Q: What does DD-RSH-CAM give for interstitial B in 2H-MoSe2 (space group P63/mmc)?
A: The distance from the B atom to its nearest neighbour, Mo (charge +1) is 1.98 Å and the distance from the B atom to its nearest neighbour, Mo (charge -1) is 2.12 Å.